DFT results

tetragonal YRhAu₂ (space group I-4m2, no. 119)
functional: r²SCAN
avg. Im ε_inter for λ from 800 to 2500 nm: 17

rhombohedral YAmN₂ (space group R-3m, no. 166)
functional: r²SCAN
EFG V_zz (Y): 0.16 ×10²¹ V/m²
asymmetry parameter η of the Y EFG tensor: 0.00
EFG V_zz (N): -0.06 ×10²¹ V/m²
asymmetry parameter η of the N EFG tensor: 0.00
N NQCC (absolute value): 0.028 MHz
max. NQR freq. (N): 0.021 MHz

tetragonal Ba₂HfTiO₆ (space group P4mm, no. 99)
functional: r²SCAN
2p orbital population per O atom (occupied states): 5.1
O 2p-band center vs. VBM (occupied states): -2.00 eV

OsF7 (space group P-1)
functional: r2SCAN+rVV10
first-neighbor distance r(Os–F): 1.83 Å

monoclinic FrF₅ (space group C2/c, no. 15)
functional: r2SCAN shifted to the HSE06 gap
index of refraction at 12° to the a-axis for a wavelength of 589 nm: 1.45
refractive index for 589 nm light polarised parallel to the b-axis: 1.77
refractive index at 30° from [001] at a wavelength of 589 nm: 3.48

monoclinic NaZr₂F₈ (space group C2/m, no. 12)
functional: HSE
theoretical E_g (one spin channel): 8.72 eV

KTi2Cl6 (space group C2/m)
functional: r2SCAN+U+rVV10 shifted to the HSE06 gap
refractive index for 589 nm light polarised parallel to the b-axis: 1.16
refractive index at 21° from [001] at a wavelength of 589 nm: 1.78
index of refraction at 20° to the a-axis for a wavelength of 589 nm: 1.80

tetragonal Ag₃PSe₄ (space group I-42m, no. 121)
functional: r2SCAN+rVV10
m_h (∥ ab): 0.71 m0
hole effective mass along [001]: 1.8 m0

Ca2LaMn4AmO12 (space group Pm)
functional: r2SCAN+U
first-neighbor distance r(Mn–O): 1.94 Å
first-neighbor distance r(Am–O): 2.33 Å
first-neighbor distance r(Ca–O): 2.37 Å
first-neighbor distance r(La–O): 2.41 Å

orthorhombic CaNiRu (space group Imma, no. 74)
functional: r²SCAN
volume-normalized absorption cross section of a small nanosphere in water (400–700 nm): 16 μm²/μm³
volume-normalized absorption cross section of a small nanosphere in water (700–1350 nm): 3.8 μm²/μm³

monoclinic Mo₂Pd₆Pt (space group C2/m, no. 12)
functional: r²SCAN
real part of the dielectric function at 633 nm: -4.2
imaginary permittivity ε″ at 633 nm: 41

orthorhombic TmPdGa (space group Pnma, no. 62)
functional: r²SCAN
interband imaginary permittivity ε″ at 3 eV: 9.0
interband imaginary permittivity ε″ at 5 eV: 7.4

tetragonal Ag₅Ga₄ (space group I4/mmm, no. 139)
functional: r²SCAN
spectral width of the hyperbolic regime: 0.00 eV
avg. Im ε_inter for λ from 800 to 2500 nm: 65

NaCoF4 (space group P21/c)
functional: r2SCAN+U shifted to the HSE06 gap
c-axis refractive index at 589 nm: 1.52
refractive index for 589 nm light polarised parallel to the b-axis: 1.53
refractive index n at 589 nm for polarisation normal to (100): 1.62

VIr (space group Cmcm)
functional: r²SCAN
avg. Im ε_inter for λ from 800 to 2500 nm: 44

tetragonal BaCe₂ZnS₅ (space group I4/mcm, no. 140)
functional: r²SCAN
m_n* parallel to the (001) plane: 0.88 m0
effective mass of electrons along the crystallographic c axis: 1.8 m0